Simulation summary

* orthorhombic IrScY (001) (space group No. 62), 8.6 Å film: HSEsol work function Φ 2.96 eV
* PtGeTe (space group Pca21), (010) surface, 12.6 Å film: PBEsol (remark: doubtful) work function Φ 4.87 eV
* Ni8Sb (space group I4/mmm), (110) surface, 10.6 Å film: HSE06 (remark: doubtful) work function Φ 4.41 eV
* cubic AgCaGaMg (110) (space group No. 216), 12.2 Å film: PBEsol work function Φ 3.41 eV
* HfGe2 (space group P6222), (0001) surface, 7.0 Å film: r²SCAN+SOC work function Φ 3.80 eV
* trigonal C2HfNTi2 (11-20) (space group No. 156), 9.3 Å film: HSE06 work function Φ 3.40 eV
* hexagonal Au2Sb (11-20) (space group No. 194), 4.2 Å film: rev-vdW-DF2 work function Φ 4.89 eV
* Au3Cu, slab model of the (0001) surface, about 12 Å thick ({0001} on the underlying hexagonal axes), with Pd for the outermost Au: r2SCAN work function Φ 5.05 eV
* orthorhombic AgMo6 (010) (space group No. 69), 6.6 Å film: r2SCAN work function Φ 4.73 eV
* orthorhombic Cs2NiPo2 (100) (space group No. 71), 7.9 Å film: r²SCAN+rVV10 (remark: doubtful) work function Φ 2.00 eV
* AsRhV, slab model of the (100) surface, about 12 Å thick, with Bi for the outermost As: optB88-vdW (remark: doubtful) work function Φ 3.73 eV
* tetragonal CoPdZr4 (101) (space group No. 124), 8.2 Å film: PBEsol work function Φ 3.63 eV
* rhombohedral Pd4Rh (10-11) (space group No. 166), 4.7 Å film: r2SCAN work function Φ 5.08 eV
* tetragonal Ru2SnU2 (100) (space group No. 127), 11.2 Å film: PBEsol work function Φ 3.37 eV
* tetragonal HfPt2ScSr (100) (space group No. 119), 4.5 Å film: r²SCAN+SOC work function Φ 3.00 eV
* Ru2Si, slab model of the (010) surface, about 8 Å thick: HSE06 work function Φ 4.82 eV
* rhombohedral CrIr2Pd (11-20) (space group No. 166), 13.4 Å film: HSE06 work function Φ 4.73 eV
* tetragonal Al2Au7Mg (110) (space group No. 139), 4.3 Å film: PBEsol work function Φ 4.66 eV
* CoPt, slab model of the (10-10) surface, about 9 Å thick, with Pd for the outermost Pt: r2SCAN work function Φ 5.04 eV
* BRu, slab model of the (10-10) surface, about 12 Å thick: PBEsol work function Φ 5.22 eV
* C54 TiSi2 (space group Fddd), (110) surface, 8.2 Å film: PBEsol work function Φ 4.06 eV; vs experimental value: TiSi2 (Fddd): work function 3.95 eV
* NSZr4, slab model of the (110) surface, about 8 Å thick ({100} on the underlying tetragonal axes), with Te for the outermost S: r2SCAN work function Φ 3.26 eV
* hexagonal AlCu3La2 (10-10) (space group No. 194), 14.4 Å film: vdW-DF2 work function Φ 1.85 eV
* Rh2ZnIn2 (space group P4/mbm), (100) surface, 13.0 Å film: PBEsol work function Φ 4.34 eV
* Ir4CuAl5 (space group P4/mmm), (110) surface, 4.2 Å film: HSE06 work function Φ 5.01 eV
* orthorhombic AsGeY2 (001) (space group No. 63), 7.9 Å film: LDA work function Φ 3.60 eV
* GaMnSn, slab model of the (001) surface, about 12 Å thick, with In for the outermost Sn: PBEsol work function Φ 4.26 eV
* tetragonal Ni4Sn2Sr (101) (space group No. 140), 10.9 Å film: r2SCAN work function Φ 3.63 eV
* CaNi4Sn2 (space group I4/mcm), (101) surface, 5.4 Å film: r²SCAN+rVV10+SOC work function Φ 3.85 eV
* monoclinic NbS7SeW3 (space group No. 8), 2D sheet, 1 layer: vdW-DF-C09 (remark: doubtful) work function Φ 5.84 eV
* tetragonal Pd3TiZn2 (110) (space group No. 123), 8.1 Å film: AM05 (remark: doubtful) work function Φ 4.10 eV
* CaRhSb2 (space group P4/nmm), (100) surface, 4.3 Å film: PBEsol work function Φ 4.33 eV